r²SCAN gives the (001) surface of HT-GePtTi (#62) (11.2 Å thick film) a specific surface energy of 2.04 J/m^2.